{"formula": "O2Si", "sg": "I41/amd", "case": "at 9 GPa", "xc": "CHGNet 0.3.0 (machine-learned potential)", "enthalpy with the P3121 phase taken as zero [meV per atom]": 55.48}
{"formula": "calomel (ClHg)", "case": "+1% biaxial strain in the (100) plane", "xc": "PBEsol+D3(BJ)", "calculated E_g^dir [eV]": 2.877}
{"formula": "CoNiTi2O6", "sg": "R3", "case": "+3.6% uniaxial strain along [0001], other dimensions held", "xc": "PBEsol", "remark": "not the ground state", "net magnetic moment μ [μB per atom]": 0.50}
{"formula": "MoSTe", "sg": "R3m", "case": "+3.6% biaxial strain in the (0001) plane", "xc": "GW (G0W0 from PBEsol)", "calculated band-gap energy [eV]": 0.41}
{"formula": "O2Zr", "sg": "Pca21", "case": "-3% biaxial strain in the (001) plane", "xc": "HSE06@PBE", "calculated band-gap energy [eV]": 5.82, "observed": "O2Zr (phase not stated): band gap 5.8 eV (gate oxide)"}
{"formula": "marcasite-type OsP2", "sg": "Pnnm", "xc": "PET-MAD-S 1.6+D3(BJ) (machine-learned potential)", "K_0 [GPa]": 179}
{"formula": "HfPtSi", "sg": "F-43m", "xc": "PBE", "density [g/cc]": 11.71, "mean nearest-neighbor separation [Å]": 2.645, "unit-cell parameter a [Å]": 6.108, "mean bond length between the Hf site and its 4 nearest neighbours [Å]": 2.645}
{"formula": "Al2In3N2Sb3", "sg": "Imm2", "xc": "PBE", "density [g/cc]": 5.424, "mean nearest-neighbor separation [Å]": 2.376, "unit-cell parameter a [Å]": 3.401, "lattice parameter b [Å]": 4.399, "c lattice constant [Å]": 32.40, "mean bond length between the N site and its 4 nearest neighbours [Å]": 2.191}
{"formula": "SiS2-type BeBr2", "case": "+3% uniaxial strain along [001], other dimensions held", "xc": "HSE06@PBE", "calculated E_g^dir [eV]": 6.551}
{"formula": "Ba2LaO6V", "sg": "C2/m", "xc": "SevenNet-0 (machine-learned potential)", "isotropic shear modulus μ (Hill approximation) [GPa]": 26.01, "Hill-averaged Young's modulus [GPa]": 72.79, "ν_VRH": 0.399, "isotropic aggregate V_P [km/s]": 5.097, "transverse sound velocity v_t of the polycrystalline aggregate [km/s]": 2.089, "elastic-constant Debye temperature T_D [K]": 281.7}
{"formula": "Cu3O12Ti4", "sg": "Im-3", "xc": "r2SCAN", "density [g/cc]": 4.853, "mean nearest-neighbor separation [Å]": 1.891, "unit-cell parameter a [Å]": 7.324, "mean bond length between the Ti site and its 6 nearest neighbours [Å]": 1.967}
{"formula": "HfO6Sr2Zr", "sg": "P21/c", "case": "+2.4% biaxial strain in the (001) plane, other dimensions held", "xc": "r2SCAN", "strain energy [meV per atom]": 17.68, "mean in-plane stress (negative in compression) [GPa]": 8.432}
{"formula": "8H-SZn", "sg": "P63mc", "case": "+2% biaxial strain in the (0001) plane", "xc": "PBEsol", "directional harmonic mean hole mass ⟨1/m_h*⟩⁻¹ [m0]": 0.366, "strain energy [meV per atom]": 6.904, "mean in-plane stress (negative in compression) [GPa]": 2.987, "observed": "unstrained SZn (phase not stated): hole mass 0.58 m_e (300 K, zincblende and wurtzite not distinguished)"}
{"formula": "In4P3As", "sg": "P3m1", "xc": "GFN1-xTB (tight binding)", "average volume per atom [A^3/atom]": 27.0}
{"formula": "LiAg3Cl2Br2", "sg": "P4mm", "xc": "PW91", "effective mass of electrons [m0]": 0.26}
{"formula": "HgPb3S4", "sg": "P3m1", "xc": "PBEsol", "average volume per atom [A^3/atom]": 31.4}